Simulation summary

DFT (LDA) predicts that tetragonal Ba1 S4 Sr3 [P4/mmm, no. 123] has an electron effective mass of 0.40 m_e.
HISS gives monoclinic Ag1 S6 Sb3 [C2/m, no. 12] an electron effective mass of 0.43 m_e.
DFT (PBEsol) predicts that orthorhombic Ga3 N8 Sc5 [Immm, no. 71] (remark: doubtful) has an electron effective mass of 0.29 m_e.
DFT (LDA) gives trigonal F6 Ge1 Li1 Na1 [P312, no. 149] an electron effective mass of 0.68 m_e.
r²SCAN+rVV10 gives trigonal In1 S3 Sn1 [P-31m, no. 162] an electron effective mass of 0.18 m_e.
r²SCAN+D3(BJ) predicts that monoclinic Pt1 S6 Se2 [C2/m, no. 12] has an electron effective mass of 0.49 m_e.
DFT (PBEsol) gives monoclinic O4 Sc1 Ta1 [P2<sub>1</sub>/c, no. 14] an electron effective mass of 0.65 m_e.
DFT (r2SCAN) predicts that monoclinic Cd3 Hg1 Se6 Zn2 [Cm, no. 8] has an electron effective mass of 0.08 m_e.
DFT (r2SCAN) gives orthorhombic Cd2 Mg1 Se5 Zn2 [Imm2, no. 44] an electron effective mass of 0.13 m_e.
DFT (r2SCAN) gives hexagonal As1 Na2 P1 Zn2 [P-6m2, no. 187] an electron effective mass of 0.12 m_e.
SCAN gives tetragonal Ag2 Se4 W1 [I-42m, no. 121] an electron effective mass of 1.23 m_e.
r²SCAN+rVV10 predicts that trigonal S4 Se2 Sn3 [P3m1, no. 156] has an electron effective mass of 0.40 m_e.
DFT (LDA) predicts that In3Al3P5As [P3m1] has an electron effective mass of 0.12 m_e.
r²SCAN+D3(BJ) predicts that triclinic CuC<sub>2</sub>NH<sub>2</sub>I [P-1, no. 2] (remark: doubtful) has an electron effective mass of 2.00 m_e.
DFT (r2SCAN) gives Al5P4As [Imm2] (remark: doubtful) an electron effective mass of 0.32 m_e.
DFT (PBEsol) gives tetragonal Cs1 Li1 O1 [P4/nmm, no. 129] an electron effective mass of 0.49 m_e.
r²SCAN+D3(BJ)-ATM gives Mg3Cd2ZnSe6 [P3m1] an electron effective mass of 0.17 m_e.
DFT (LDA) predicts that tetragonal Ba1 F1 P1 Sr1 [P4/nmm, no. 129] has an electron effective mass of 0.71 m_e.
DFT (LDA) gives tetragonal As1 B5 N4 [I-4, no. 82] (remark: doubtful) an electron effective mass of 0.34 m_e.
AM05 predicts that rhombohedral C2 Mg1 Na2 O6 [R-3m, no. 166] has an electron effective mass of 0.84 m_e.
DFT (r2SCAN) gives Pb3Zn2S2Se3 [R3m] (remark: doubtful) an electron effective mass of 0.26 m_e.
optB88-vdW predicts that tetragonal Br5 In1 Rb2 [P4/mmm, no. 123] has an electron effective mass of 0.40 m_e.
r²SCAN+rVV10 gives tetragonal Cs1 Mn1 O4 Rb2 [I-4, no. 82] an electron effective mass of 1.34 m_e.
DFT (r2SCAN) predicts that rhombohedral Cl1 S3 Tl1 [R3m, no. 160] (remark: doubtful) has an electron effective mass of 4.01 m_e.